DFT results

A pair made of a Nb-on-Hf substitution and a Sr-on-Hf substitution in monoclinic hafnium oxide (No. 14) (charge 0, spin 1/2, about C1 symmetry, nucleus: Sr with 7 O at 2.33 to 2.47 Å, part of the defect, 2.37 Å from the atom with the most spin) was studied in r2SCAN on HSE06 geometries (remark: this charge is never the stable one; the sign means little, as η is near 1), where its quadrupole coupling eQVzz/h of ⁸⁷Sr equals 68.2 MHz. Within HSE06, a Sr-on-Ga substitution in β-gallium oxide (No. 12) (charge 0, spin 1/2, on the Ga site with 6 O at a mean 2.00 Å, about C1 symmetry, nucleus: Sr with 7 O at 2.25 to 2.95 Å, part of the defect, 2.39 Å from the atom with the most spin) (remark: a lower, rearranged state exists) is found to have a quadrupole coupling eQVzz/h of ⁸⁷Sr of 80.2 MHz, a field-gradient asymmetry η of 0.42, a net spin on the atom (in its Voronoi cell) of 0.012 electrons, a net s spin on the atom (in its PAW sphere) of 0.001 electrons, a net p spin on the atom (in its PAW sphere) of 0.009 electrons and a net d spin on the atom (in its PAW sphere) of 0.004 electrons.